Simulation summary

| Crystal | Case | Functional | Voronoi spin population of the atom [electrons] |
|---|---|---|---|
| Si-I | pair made of a S substitutional and a single vacancy, charge +1, spin 1/2, about Cs symmetry, nucleus: Si with 4 Si at 2.35 to 2.36 Å, 5.92 Å from the atom with the most spin, mean of 2 alike | r2SCAN on HSE06 geometries | 0.016 |